| Crystal | Space group | Case | Theory | Remark | Specific surface energy [J m⁻²] | experimental value |
|---|---|---|---|---|---|---|
| WMo2 | #69 | (001) surface plane, 6.7-Å-thick slab | DFT (PBEsol) | - | 3.23 | - |
| TiAl4 | C2/m | (100) surface, 10.9 Å film | DFT (PBEsol) | doubtful: it includes the strain energy of another functional's geometry | 1.54 | - |
| GaAlBi2 | #156 | (11-20) surface plane, 6.7-Å-thick slab | DFT (PBEsol) | - | 0.39 | - |
| Cd5S3Se2 | #160 | (11-20) surface plane, 4.3-Å-thick slab | MS2 | doubtful: it includes the strain energy of another functional's geometry | 0.31 | - |
| AgCuAs2Te2 | Pmn21 | (100) surface, 8.7 Å film | PET-OMat-S (machine-learned potential) | - | 0.25 | - |
| InGaAlP3 | #20 | (110) surface plane, 15.9-Å-thick slab | DFT (r2SCAN) | - | 1.45 | - |
| face-centered cubic Au | - | (111) surface plane, 11.8-Å-thick slab | PET-OMat-S (machine-learned potential) | - | 0.63 | Au (fcc, Fm-3m): mean surface energy 1.4 J/m² (solid surface tension) |
| CdHgTe2 | #156 | (11-20) surface plane, 4.6-Å-thick slab | DFT (PBEsol) | - | 0.17 | - |
| InAlBi2 | #38 | (010) surface plane, 6.0-Å-thick slab | MACE-MPA-0 (machine-learned potential) | - | 0.11 | - |
| Te | P3121 | (0001) surface, 6.0 Å film | DFT (PBE) | doubtful: it includes the strain energy of another functional's geometry | 0.20 | - |
| ZnPb | #221 | (110) surface plane, 12.9-Å-thick slab | DFT (PBE) | - | 0.36 | - |
| CsAgCl2 | #63 | (001) surface plane, 5.8-Å-thick slab | PBE+D4 | doubtful: it includes the strain energy of another functional's geometry | 0.21 | - |
| Ta2NbC2Si | #107 | (110) surface plane, 6.6-Å-thick slab | PET-OMat-S (machine-learned potential) | - | 1.64 | - |
| CaF2-type NiSi2 | - | (111) surface plane, 6.2-Å-thick slab | DFT (PBEsol) | - | 1.26 | - |
| SnP | #164 | (11-20) surface plane, 4.2-Å-thick slab | MACE-MPA-0 (machine-learned potential) | - | 0.40 | - |
| HfTiO4 | P-421m | (100) surface, 4.7 Å film | AM05 | doubtful: it includes the strain energy of another functional's geometry | 0.94 | - |
| beta-SbO2 | C2/c | (001) surface, 9.1 Å film | DFT (PBEsol) | - | 1.55 | - |
| MnP-type NiSi | - | (100) surface plane, 7.6-Å-thick slab | DFT (PBEsol) | - | 2.42 | - |
| IrMn | #123 | (110) surface plane, 9.2-Å-thick slab | PET-OMat-S (machine-learned potential) | - | 2.46 | - |
| zinc-blende CdS | #216 | (110) surface plane, 8.4-Å-thick slab | PW91 | doubtful: it includes the strain energy of another functional's geometry | 0.35 | - |
| AlNbO4 | Cmmm | (010) surface, 13.2 Å film | MACE-MPA-0 (machine-learned potential) | - | 0.36 | - |
| LaFe2Si2 | I4/mmm | (100) surface, 6.1 Å film | SevenNet-0 (machine-learned potential) | - | 1.53 | - |
| ScZnInO4 | #160 | (11-20) surface plane, 3.4-Å-thick slab | DFT (PBE) | - | 0.79 | - |
| PbCd4S5 | C2/m | (010) surface, 5.8 Å film | MACE-MPA-0 (machine-learned potential) | - | 0.51 | - |